We ran DFT (r2SCAN) on the (331) NbFeSn surface (space group F4̄3m) and found that its surface energy is 2.0 J/m2.